Simulation summary

When Au_6 on bare Si(100)-p(2×2) with tilted (buckled) dimers (best structure from the search, no reaction with the substrate) is calculated with HSE06+D3(BJ)//r²SCAN+rVV10 (remark: the same calculation in r2SCAN+rVV10 missed its lab check; a larger cell may hold a lower, longer shape; rests on an intact structure that is metastable against reacting with the surface; the program warned about an electronic state), the binding energy per atom against free atoms (positive if bound) is 3.56 eV and the energy to split into adsorbed clusters of 4 and 2 atoms is 0.91 eV.